1. ordered KI$_{0.375}$Br$_{0.125}$Cl$_{0.5}$ [R$\bar{3}$m, #166]: r²SCAN+rVV10 n-type DOS effective mass 0.40 m₀, N$_C$ (300 K) 6.5e+18 per cm³, CB1–CB2 separation 0.94 eV, hole effective mass 3.3 m₀, hole density-of-states effective mass 6.3 m₀, effective density of states at the valence band edge at room temperature 4e+20 per cm³
2. GdOS [Cmce]: r²SCAN n-type DOS effective mass 5.3 m₀, N$_C$ (300 K) 3e+20 per cm³, energy of the next same-spin conduction band above the lowest conduction band 0.00 eV, hole effective mass 0.69 m₀, hole density-of-states effective mass 1.3 m₀, effective density of states at the valence band edge at room temperature 3.9e+19 per cm³